Computed values

Calculations on orthorhombic SnTi<sub>2</sub>Ba<sub>3</sub>O<sub>9</sub> [Cmmm, #65] (ε_[100] = +2.4%, uniaxial) with PBE yield a volume of 13.7 Å³ per atom.
With EAM (force field), we obtain for cubic AlNi<sub>2</sub>W [Fm-3m, #225] a bulk modulus of 151 GPa.